DFT results

We ran rev-vdW-DF2 on the net ALD cycle Ru(CH2CHCHCH2)(CO)3 (g) + 3/4 CH3CH2OH (g) → Ru (s) + 1/4 CH2CHCHCH2 (g) + 3/4 CH3CHO (g) + 3 CH2CO (g) (remark: this method missed its lab check, putting depositions too far uphill) and found that its ΔE_elec of reaction is 3.19 eV, its free energy change of the reaction at 200 °C, 1 bar of each gas is 1.13 eV, its free energy change of the reaction at 300 °C, 1 bar of each gas is 0.76 eV and its free energy change of the reaction at 400 °C, 1 bar of each gas is 0.39 eV.
We ran optB88-vdW//rev-vdW-DF2 on the reaction Mo(CH2CHCH2)4(g) + (CH3)3CNH2(g) → Mo(s) + 14/3 CH3CHCH2(g) + CH3CN(g) (remark: this method missed its lab check, putting depositions too far uphill) and found that its ΔE_elec of reaction is 0.53 eV, its free energy change of the reaction at 200 °C, 1 bar of each gas is -3.28 eV, its free energy change of the reaction at 300 °C, 1 bar of each gas is -4.02 eV and its free energy change of the reaction at 400 °C, 1 bar of each gas is -4.74 eV.
We ran RPBE//rev-vdW-DF2 on the reaction Rh(MeCp)(chd)(g) + 12 NH3(g) → Rh(s) + 12 HCN(g) + 39/2 H2(g) (chd: 1,3-cyclohexadiene) (remark: this method missed its lab check, putting depositions too far uphill) and found that its ΔE_elec of reaction is 23.82 eV, its free energy change of the reaction at 200 °C, 1 bar of each gas is 7.38 eV, its free energy change of the reaction at 300 °C, 1 bar of each gas is 4.89 eV and its free energy change of the reaction at 400 °C, 1 bar of each gas is 2.35 eV.
When the reaction Ir(CH2CHCHCH2)Cp(g) + 25/2 H2(g) → Ir(s) + 9 CH4(g) is calculated with r²SCAN+rVV10//rev-vdW-DF2 (remark: this method missed its lab check, putting depositions too far uphill), the ΔE_elec of reaction is -12.65 eV, the free energy change of the reaction at 200 °C, 1 bar of each gas is -8.65 eV, the free energy change of the reaction at 300 °C, 1 bar of each gas is -8.21 eV and the free energy change of the reaction at 400 °C, 1 bar of each gas is -7.73 eV.